crystal & symmetry & case & method & electron effective mass [mₑ] \\
\hline
Ga2AlP2Sb & Imm2 & -2.25% biaxial strain in the (001) plane, other dimensions held & DFT-PBEsol & 0.23 \\